| Compound | Symmetry | System | Method | Remark | Result |
|---|---|---|---|---|---|
| SiOCH model surface of methylated a-SiO2 (2.8 Si-CH3/nm², 1.4 OH/nm²) | - | bis(tert-butylimido)bis(dimethylamido)molybdenum adsorbed, 1.45 nm² cell | r2SCAN+rVV10 | not checked against measurements; one patch of a glass that a learned potential made; the slab may have a lower form | adsorption energy for molecular (undissociated) adsorption, negative if favourable -1.07 eV |
| a-Al2O3 (7.2 OH/nm²) | - | reaction O-H* + HBpin → O-B(pin)* + H2 (HBpin = pinacolborane), 1.11 nm² cell, gas at 10 Pa | transition-state theory on HSE06-D3(BJ)//r2SCAN+rVV10 | r2SCAN+rVV10 missed its lab check on sticking probabilities; a higher saddle may lie on the way; includes a surface proton's move; one patch of a glass that a learned potential made; other bonds change too; the slab has a lower form | base-10 logarithm of the per-site net rate in s⁻¹ at 150 °C, assuming no competing reactions 3.2; base-10 logarithm of the per-site net rate in s⁻¹ at 250 °C, assuming no competing reactions 3.5; base-10 logarithm of the per-site net rate in s⁻¹ at 350 °C, assuming no competing reactions 2.7; base-10 logarithm of the per-site net rate in s⁻¹ at 450 °C, assuming no competing reactions 2.1 |
| Si–Si bond oxidation in Si(SiH3)(OH)F-SiH3 (Si cluster model) by aqueous HO2⁻ | - | 3 further explicit waters, etchant at 1 mol/L, multistep oxidation | r2SCAN-D4/SMD//B3LYP-D4 | this method missed its lab check | ΔG(separated reactants → reactant complex) at 25 °C -28.5 kJ/mol; first transition-state Gibbs energy referenced to infinitely separated reactants (silicon–oxygen bond formation and 2 hydrogen transfers, 25 °C) 8.3 kJ/mol; Gibbs energy of the addition intermediate at 25 °C measured from the isolated reactants -34.0 kJ/mol; free energy of the second transition state (formation of the Si-O bond with cleavage of the Si-Si and O-O bonds) with respect to the isolated reactants at 25 °C -38.4 kJ/mol; product-complex free energy at 25 °C, referenced to the free reactants -559.4 kJ/mol |
| a-Si:H (10% H, H12Si108 cell) | - | reaction Si-H + H2O → Si-OH + H2 of one molecule with one Si-H bond, at one 1.49 Å bond picked as typical, with the attacked Si bonded to H at 1.49, H at 1.49, Si at 2.34 and Si at 2.36 Å, and the leaving H to 1 Si | rev-vdW-DF2 on r2SCAN+rVV10 geometries | not checked against measurements; a learned potential made the glass; some cells of the glass have a lower form | reactant complex energy with respect to the isolated molecule and the empty glass 0.52 eV |
| the aqueous equilibrium [MoO2(H3SiO4)(OH)(H2O)2] ⇌ [MoO3(H3SiO4)]⁻ + 2 H2O + H⁺ | - | ligand, in any protonation state: silicate | LC-ωPBE-D3(BJ)/SMD//B3LYP-D4 with no outer waters and a literature proton hydration energy | the same calculation in ωB97M-V/SMD missed its lab check; the method's mean absolute error on like measurements is 4.1 log units | pKa (25 °C) -2.4 |
| gaseous RhOBr | - | name: bromooxorhodium | r2SCAN-D4//ωB97X-D3(BJ) | not checked against measurements; a ground state's spin is unsure | adiabatic ionization potential 9.43 eV |
| C-doped Si3Ge (P-4m2, 0.694% of Si sites substituted, 2.5×10²⁰ cm⁻³) | - | ordered alloy, periodic array of neutral dopants, site beside 4 Si, at the undoped r2SCAN lattice, a competing form, moved to the site beside 2 Si and 2 Ge, site symmetry mm2 | r2SCAN meta-GGA | not checked against measurements | ΔE relative to the most stable form with -42m site symmetry 0.270 eV; mean nearest-neighbour distance of carbon 2.062 Å; min. NN distance of C 2.000 Å; largest distance from C to a nearest neighbor 2.124 Å; C offset from the regular lattice position 0.04 Å |
| bare Ta(110) | - | ordered monolayer of the thiol C10H5F17S (R-SH → RS* + ½ H2, R = 1H,1H,2H,2H-perfluorodecyl) | r2SCAN+rVV10 on rev-vdW-DF2 geometries | this kind of calculation missed its lab check | most favourable monolayer density in terms of energy per molecule (of 2.61, 3.26 and 3.72) 3.26 molecules/nm² |
| monoclinic HfO2 | P21/c | Mn_{Hf}, charge -2, spin 5/2, about C1 symmetry, nucleus: Hf with 7 O at 1.96 to 2.28 Å, 3.83 Å from the atom with the most spin | PBEsol on HSE06 geometries | hardly checked against measurements for such a metal; the isotropic part lacks core polarization | ¹⁷⁷Hf isotropic hyperfine parameter a_iso 3.07 MHz; axial part (A∥ − A_iso)/2 of the ¹⁷⁷Hf hyperfine tensor 0.15 MHz |
| gaseous LaCl2(OMe)⁺ | - | doublet, cation of: dichloro(methoxo)lanthanum | ωB97X-D3(BJ) | - | La–Cl distance (center to ligand) 2.519 Å; internuclear separation R(La–O) 2.468 Å; Cl–La–Cl interatomic angle 110 degrees; smallest angle between La–Cl and La–O bonds at the same La atom 89 degrees; widest angle at lanthanum between La–Cl and La–O bonds 91 degrees |
| amorphous In-Zn-O with In:Zn = 1:3 | - | O atom (bonded to 1 In and 3 Zn; 3.15 Å from the defect) at an O vacancy holding one H (charge +1; as H on metal; the missing O was bonded to 2 In and 2 Zn; nearest metals In at 2.1 Å, Zn at 2.2 Å, In at 2.5 Å, Zn at 2.7 Å and Zn at 2.7 Å) | r2SCAN meta-GGA | such values missed their lab check; a learned potential made the glass | nuclear quadrupole coupling constant C_Q of ¹⁷O 3.40 MHz; EFG asymmetry parameter η 0.42 |
| OH-terminated a-InGaZnO4 with 3.4 HCl/nm² adsorbed (rearranged structure) | - | reaction HCl(g) → HCl(surface, split or whole), 1.16 nm² cell | HSE06//r2SCAN+rVV10 | not checked against measurements; a rebuilt layer, which a real surface needn't reach; one patch of a glass that a learned potential made | mean energy change of the reaction on going from zero to this coverage -1.38 eV; mean differential reaction energy over the coverage step from 1.7 per nm² to this coverage -1.13 eV |
| initially adsorbate-free β-Ga2O3(010) surface in a rearranged configuration, with O atoms replaced at an areal density of 2.9 nm⁻², each by 2 Br | - | 1.37 nm² cell | r2SCAN+rVV10 | a rebuilt layer, which a real surface needn't reach; from a provisional projection | mean ICOHP per Br-Ga bond, added Br with 1 Ga neighbors -6.42 eV; mean ICOBI per Br–Ga bond, added Br with 1 Ga neighbors 0.90 |
| RuO(Me-amd) adsorbed on Ru(0001) | - | Me-amd: N,N'-dimethylacetamidinate | rev-vdW-DF2 | - | shortest Ru(adsorbate)–Ru(surface) bond length 2.30 Å; shortest N–Ru bond length between adsorbate and surface 2.07 Å; shortest C–Ru bond length between adsorbate and surface 2.19 Å; shortest O–Ru bond length between adsorbate and surface 1.97 Å; length of the Ru–N bond in the adsorbed state 2.11 Å; longest intra-adsorbate C-N bond length 1.47 Å |
| O_Si in the topmost plane of tetragonal MoSi2(112) (Si termination) | - | O relaxes off the site | rev-vdW-DF2 | this method missed its lab check on pure metals | O-for-Si substitutional energy with μ(O) = E(H2O, gas) − E(H2, gas) and μ(Si) = E(solid Si) per atom 0.08 eV; segregation energy ΔE_seg referenced to a like site 4.4 Å beneath the surface (negative values favour this site) -3.32 eV |
| diamond-cubic Ge | Fd-3m | Te on Ge's site | HSE06 hybrid DFT | a further charge may be stable; this method missed its lab check | most positive thermodynamically stable charge state 2 e; lowest stable charge state q 0.00 e |
| the aqueous cleavage of the Ge-O bond of GeCl2(OH)-OGeH3 (a cluster model of GeO2) by OH⁻ | - | 3 further explicit waters, etchant at 1 mol/L, associative path | ωB97M-V/SMD//B3LYP-D4 | this method missed its lab check | relative free energy ΔG of the adduct INT3 at 25 °C with the separated reactants as reference -34.6 kJ/mol; free energy of the Ge–O bond-breaking transition state TS4 relative to the isolated reactants at 25 °C -27.4 kJ/mol; product-complex free energy at 25 °C, referenced to the free reactants -64.8 kJ/mol |
| scission of the Si-N bond of SiH(OH)2-NHSiH3 (a Si3N4 model cluster) by HF2⁻ in aqueous solution | - | 3 further explicit waters, etchant at 1 mol/L, an alternative to the lowest path found, associative path | r2SCAN-D4/SMD//B3LYP-D4 | this method missed its lab check; ωB97M-V's Si-N barriers are far below those from measured etch rates | activation free energy at 25 °C (largest rise from the reactants or any earlier minimum) 55.5 kJ/mol |
| the reaction 8 IrSi(s) + Si2H6(g) → 2 Ir4Si5(s) + 3 H2(g) | - | - | rev-vdW-DF2 | not checked against measurements | electronic contribution to the reaction energy -1.53 eV; thermodynamic driving force as ΔG of reaction at 200 °C, each gas at 1 bar -2.31 eV; thermodynamic driving force as ΔG of reaction at 300 °C, each gas at 1 bar -2.46 eV; thermodynamic driving force as ΔG of reaction at 400 °C, each gas at 1 bar -2.60 eV |
| Al2Cu | I4/mcm | nitrogen atoms inserted at random interstitial positions, 6.2 per 100 lattice sites | DFT (PBEsol) | - | RMS atomic displacement from lattice sites 0.10 Å; largest principal strain against the perfect crystal at equal volume (in any cell, uncertain by up to 2 points) 2.1 %; average interstitial–Al coordination number 4 |
| ZrCl4 on mixed F/NH-terminated β-Si3N4(0001), 6.0 F and 6.0 NH per nm² | - | coverage 0.67 per nm², intact | r2SCAN+rVV10 | - | shortest bond from adsorbate Zr to surface F 2.42 Å; largest change in Zr-Cl bond length on adsorption 0.050 Å |
| interstitial As at the Σ13 (510)[001] symmetric tilt grain boundary in diamond-cubic Si | - | charge 0, one solute atom per 1.51 nm² | r2SCAN meta-GGA | not checked against measurements | segregation energy at the most stable site, relative to an interstitial site in bulk Si (negative = favorable segregation) -2.24 eV |
| TaN(100) (cubic, clean, distorted) | - | surface N atom (bonded to 4 Ta, and to Al of the adsorbate; 0.3 Å above the adsorbate-free surface's top heavy atom) beside intact adsorbed AlCl3, coverage 0.65 per nm² | PBEsol ΔSCF on r2SCAN+rVV10 geometries | its lab check passed, but had no case like this; the thin slab distorts; the surface is metastable, as it has a lower form; the slab is probably too thin, so it may be 0.4 eV off | N 1s core-electron binding energy (CEBE) from EF on a scale anchored to one measured line 397.94 eV; nitrogen 1s core-electron binding energy shift (ΔCEBE) from the same level in the substrate -0.70 eV |
| TlMg2 | P-62m | r2SCAN structure | LAK + Boltzmann transport with a constant mean free path | the same calculation in r2SCAN missed its lab check; a component's sign depends on the scattering that is assumed | 295 K ordinary Hall coeff. (low field, B along a, − for electrons, + for holes) 1.81 ×10⁻¹⁰ m³/C; 295 K low-field ordinary Hall coefficient (B along c, electrons negative, holes positive) -0.236 ×10⁻¹⁰ m³/C; direction-averaged initial slope dρ_H/dB of the ordinary Hall resistivity at 295 K (negative if electron-like) 1.13 ×10⁻¹⁰ m³/C |
| the gas-phase dissociative electron attachment e⁻ + GaMe2(CF3) → GaMe(CF3) + CH3⁻ | - | - | B2GP-PLYP-D3(BJ)//ωB97X-D3(BJ) | not checked against measurements | 0 K thermochemical threshold energy 3.28 eV |
| bare rutile TiO2(110) | - | ordered monolayer of the thiol C18H38S (R-SH → RS* + H*, R = octadecyl, H* on a surface anion), 5.23 molecules per nm², 2 per cell | rev-vdW-DF2 | this kind of calculation missed its lab check; sensitive to the slab's thickness; such tilts were far too large; not every molecule is bonded to the surface; protons moved, so the layer isn't quite the equation's product | average tilt of the tails away from the perpendicular to the surface 26 degrees |
| aluminum on hafnium's site in a stack of monoclinic HfO2(010) sandwiched between Mo(110) electrodes | - | 10.4 Å from the electrode's outer plane at interface 1, in the monoclinic HfO2, at a site bonded to 7 O, 9.4×10¹³ per cm² | r2SCAN meta-GGA | one site in one model | charge state adopted at the electrode's Fermi energy -1 e; Bader electron transfer from the defect to the electrode -0.22; Bader charge of the Al atom 2.60 e; shortest bond distance from the Al atom, to a neighboring O 1.85 Å |
| Ni2HfSi2 | I4/mmm | (111) top surface, current along [1-10], single crystal with fully diffuse surfaces | r2SCAN + a Boltzmann size-effect model | not checked against measurements; its bulk resistivity comes from a calculation that missed its lab check | film resistivity ρ at t = 5 nm, T = 295 K 23.3 μΩ-cm; film resistivity ρ at t = 10 nm, T = 295 K 19.5 μΩ-cm; film resistivity ρ at t = 20 nm, T = 295 K 17.4 μΩ-cm |
| wurtzite-type ZnO with magnesium substituted on 75% of the cation sites | - | stress-free, one quasi-random Mg36Zn12O48 cell, lowest unconstrained path found for polarization reversal in 48 formula units | DFT (PBEsol) | not checked against measurements; the path passes a structure below both polar states; its saddle is one of uniform reversal | energy barrier to polarisation reversal, ΔEb 12.7 meV per formula unit |
| HfO2 on InP(001) (In-term.) | - | In atom (bonded to 4 O at 2.11 to 2.36 Å and 1 P at 2.61 Å; 0.1 Å into the amorphous HfO2 from the interface) in a stack | HSE06 hybrid DFT | one small model of the interface | In IAO charge (ground state) 0.95 e |
| bare (001) surface of C54-TiSi2 | - | F atom (bonded to Si and Ti of the surface) of reacted WF6 (split into F4W (on Si and Ti), F (on Si and Ti) and F (on Ti)), coverage 0.64 per nm² | r2SCAN ΔSCF on r2SCAN+rVV10 geometries | not checked against measurements; the thin slab distorts; the surface is metastable, as it has a lower form; other products may be lower | F 1s core-electron binding energy shift (ΔCEBE) relative to F bound to W in an isolated WF6 molecule once the adsorbate-free substrate's work function is added -3.77 eV; initial-state component of the F 1s binding energy shift with respect to F bound to W in gaseous WF6, vacuum-referenced by adding the adsorbate-free surface's work function -1.19 eV; final-state component ΔE_final of the F 1s shift from F bonded to W in WF6 gas, after addition of the work function of the surface without adsorbate -2.58 eV |
| clean W(110) surface | - | reaction Hf(MeCp)2Me(OMe) → C14H19HfO* + H* (by C-H scission; Hf(MeCp)2Me(OMe) = methoxo(methyl)bis(methylcyclopentadienyl)hafnium) at a full inhibitor layer of 3-hexyne (bound by hexyne → C6H9* + ½ H2; 3.4 per nm²), 1.48 nm² cell | rev-vdW-DF2//r2SCAN+rVV10 | not checked against measurements; a product has no bond to the surface, and might desorb | reaction energy from the separated reactants to the adsorbed products 0.52 eV |